Mn at the Σ7 (21-30)[0001] symmetric tilt grain boundary in hcp Ru, one solute atom per 0.61 nm²
functional: DFT (r2SCAN)
remark: this method missed its lab check
minimum segregation energy over all sites, relative to a substitutional site in bulk Ru (negative if bound): -0.72 eV